crystal	space group	system	method	remark	electron band mass [m_e]
hexagonal SrLiAs	P6₃/mmc, No. 194	-	r2SCAN	-	0.43
PbZnS2O8	P-3	on the lattice of BaZnS2O8	r2SCAN	-	0.86
ZrNb3O6	R-3	-	EV93	doubtful	2.53
HfRuI6	P-31m	-	rev-vdW-DF2	-	0.99
LaHBrI	P-3m1	-	r2SCAN+D3(BJ)	-	1.45
triclinic Hg₄Se₃S	P1̄, No. 2	-	r2SCAN+D3(BJ)	-	0.30
monoclinic MnI₂ (manganese(II) iodide)	C2/m, No. 12	-	r2SCAN+rVV10	doubtful	1.24
trigonal Ag₂PtF₆	P3̄m1, No. 164	lattice parameters set to K₂PtF₆ values	rev-vdW-DF2	-	0.51